First-principles data

Task: estimate the HISS+SOC result for Mo₅Hf (space group P4/mmm).
Answer: density of states within about 0.2 eV of the Fermi energy 0.397 states/eV per atom